With rev-vdW-DF2, we obtain for the band of the Hf-O stretch of OH bonded to Hf (the lower in wavenumber of 2 such; one mode per cell) at the reacting site before the step O-H* + O-Hf(OH)3* → (O)2Hf(OH)2* + H2O (earlier: HfCl4 binds at O-H and loses Cl as HCl, then H2O replaces the grafted group's Cl with OH, releasing HCl (three times)) on amorphous SiO$_2$ with 4.1 OH/nm² (supercell cross-section 1.5 nm²) (remark: such values missed their lab check in r2SCAN+rVV10; one small patch, and a learned potential made the glass) a harmonic wavenumber of 558 cm-1.